Computed values

NiIrSb₂(010) surface [Pnnm], sites: 1 by RPA, on RPBE's structures -> adsorption energy of H in the RPA -0.44 eV